## MnP4 [Cc]
r²SCAN + SOC results
r2SCAN band gap with spin-orbit coupling: 0.75 eV
experiment: MnP4 (monoclinic 8-layer (8L), C2/c): band gap 0.28 eV (single crystal, thermal gap, twice the resistivity activation energy, resistivity vs temperature)

## orthorhombic Pb2HgF6 [Immm]
r²SCAN + SOC results
r2SCAN band gap with spin-orbit coupling: 3.11 eV

## triclinic C8H12Br4Se [P-1]
r²SCAN + SOC results
r2SCAN band gap with spin-orbit coupling: 2.53 eV

## monoclinic CaSe2 [C2/c]
r²SCAN + SOC results
r2SCAN band gap with spin-orbit coupling: 0.65 eV

## Rb2Cd2Se2S [C2/m]
r²SCAN + SOC results
r2SCAN band gap with spin-orbit coupling: 1.77 eV

## monoclinic FrF5 [C2/c]
r²SCAN + SOC results
r2SCAN band gap with spin-orbit coupling: 1.13 eV

## trigonal RbInSnF6 [P312]
r²SCAN + SOC results
r2SCAN band gap with spin-orbit coupling: 3.91 eV

## monoclinic C10H12Cl2N2 [P2_1/c]
r²SCAN + SOC results
r2SCAN band gap with spin-orbit coupling: 2.95 eV

## orthorhombic KPb2LaCl8 [Pmmm]
r²SCAN + SOC results
r2SCAN band gap with spin-orbit coupling: 3.31 eV

## tetragonal Ac2HfN2Se2 [I4/mmm]
r²SCAN + SOC results
r2SCAN band gap with spin-orbit coupling: 1.29 eV

## C16H14N2O4Zn [P-1]
r²SCAN + SOC results
r2SCAN band gap with spin-orbit coupling: 3.11 eV

## Ca2AlO3F [P4/nmm]
r²SCAN + SOC results
r2SCAN band gap with spin-orbit coupling: 4.45 eV

## orthorhombic lead hydroxybromide [Pnma]
r²SCAN + SOC results
r2SCAN band gap with spin-orbit coupling: 3.25 eV

## triclinic C16H13ClINO [P-1]
r²SCAN + SOC results
r2SCAN band gap with spin-orbit coupling: 2.95 eV

## monoclinic C9H14O2 [P2_1]
r²SCAN + SOC results
r2SCAN band gap with spin-orbit coupling: 3.97 eV

## CaAgAs [P63/mmc]
r²SCAN + SOC results
r2SCAN band gap with spin-orbit coupling: 0.00 eV